{"formula": "trinickel tetrasulfide", "sg": "#141", "case": "chromium dopant on a nickel site (4-fold site), 1 in 12", "xc": "DFT-r2SCAN", "lattice constant a [Å]": 6.643, "lattice constant c [Å]": 9.426, "mean distance from the doped site to its 4 nearest neighbours [Å]": 2.131, "change in volume per atom [%]": 0.591}
{"formula": "celestite (strontium sulfate)", "case": "(001) facet, 3.4 Å film", "xc": "DFT-HSE06", "mean distance to the nearest neighbour [Å]": 1.661, "distance between the film's outermost nuclei [Å]": 2.656, "shortest distance between two atoms [Å]": 1.461}
{"formula": "τ-manganese aluminum", "case": "iridium dopant on a manganese site, 1 in 16", "xc": "DFT-r2SCAN", "density of states within about 0.4 eV of the Fermi level [states/eV per atom]": 0.521, "spin polarisation near the Fermi level [%]": -41.10, "net spin moment of the cell [μB]": 40.63, "largest spin moment on one atom [μB]": 2.981}
{"formula": "Mg2NiO4", "sg": "Imma", "case": "Co substituting for Ni, 1 in 8", "xc": "DFT-r2SCAN", "net spin moment of the cell [μB]": 3, "largest spin moment on one atom [μB]": 2.234}
{"formula": "Sr₃Al₃Si₂NbO₁₄", "sg": "#150", "xc": "DD-PBE0", "onset of strong absorption (10 per μm) [eV]": 6.926, "reflectance at 589 nm [%]": 6.504, "refractive index at 589 nm": 1.685, "extinction coefficient at 589 nm": 0.000, "refractive index at 193 nm": 1.941, "extinction coefficient at 193 nm": 0.000}
{"formula": "CaLaZn", "sg": "#107", "case": "(110) facet, 5.1 Å film", "xc": "r2SCAN+SOC", "density of states within about 0.2 eV of the Fermi level [states/eV per atom]": 1.257}
{"formula": "Nb₂Mn₃Ge", "sg": "#194", "xc": "DFT (LDA)", "density of states within about 0.4 eV of the Fermi level [states/eV per atom]": 1.176, "spin polarisation near the Fermi level [%]": 41.59, "largest spin moment on one atom [μB]": 1.014}
{"formula": "Hf₅Co₂Au", "sg": "#140", "case": "copper dopant on a gold site, 1 in 4", "xc": "DFT-HSE06", "density of states within about 0.4 eV of the Fermi level [states/eV per atom]": 0.628}